DFT results

r2SCAN+rVV10 run on ordered Cs₀.₇₅Li₀.₂₅I (space group Cmcm, No. 63) finished: Bader volume averaged over Cs sites = 41.2 Å3, Bader volume averaged over Li sites = 4.5 Å3, Bader volume averaged over I sites = 61.8 Å3
r2SCAN+U run on F₂Li₃O₄V₂ (space group P2₁/m, No. 11) finished: effective density of states in the valence band at room temperature = 1.1e+20 cm^-3, separation of the two highest valence bands in the VBM spin channel = 0.28 eV, energy distance to the opposite-spin VBM = 2.48 eV
r2SCAN run on BiHfO₆Sn (space group P4₂nm, No. 102) finished: ħω_p = 2.35 eV, RMS Fermi velocity = 3.78 ×10⁵ m/s, resistivity–mean free path product (ρλ) = 33.9 ×10⁻¹⁶ Ω m², ħω_p,min = 0.52 eV, maximum plasma frequency = 2.85 eV, ρλ along the most favorable axis = 23.0 ×10⁻¹⁶ Ω m²
r2SCAN run on CuLaMgSe₃ (space group P2₁/m, No. 11) finished: electric field gradient Vzz at La = 6.08 ×10²¹ V/m², lanthanum electric field gradient (EFG) asymmetry parameter = 0.90, magnitude of e²qQ/h at the La site = 30.3 MHz, max. NQR freq. (La) = 5.93 MHz, electric field gradient Vzz at Cu = 1.16 ×10²¹ V/m², copper electric field gradient (EFG) asymmetry parameter = 0.24
r2SCAN+rVV10 shifted to the HSE06 gap run on CsCdIrBr6 (space group P312) finished: refractive index extrapolated to infinite wavelength = 1.89, high-frequency dielectric constant = 3.57, refractive index at a wavelength of 589 nm = 1.95, long-wavelength birefringence = 0.038, optical birefringence at 589 nm = 0.050, Abbe no. = 20
r2SCAN+U shifted to the HSE06 gap run on MgZnNiF6 (space group P-31c) finished: refractive index extrapolated to infinite wavelength = 1.49, high-frequency dielectric constant = 2.23, refractive index at a wavelength of 589 nm = 1.50, long-wavelength birefringence = 0.019, optical birefringence at 589 nm = 0.019, Abbe no. = 83
r2SCAN with spin–orbit coupling run on molybdomenite (lead selenite) finished: valence-band spin splitting = 0.00 meV, valence-band linear Rashba/Dresselhaus spin-splitting coefficient = 0.00 eV Å, conduction-band spin splitting = 0.00 meV, coefficient α of the linear-in-k spin splitting in the conduction band = 0.00 eV Å
r2SCAN run on GaRh₂ (space group Pnma, No. 62) finished: shear modulus G = 87.3 GPa, E-modulus = 232 GPa, Poisson ratio = 0.33, ρ = 11.1 g/cm³, inverse volume compressibility = 226 GPa, elastic anisotropy index Aᵁ = 0.13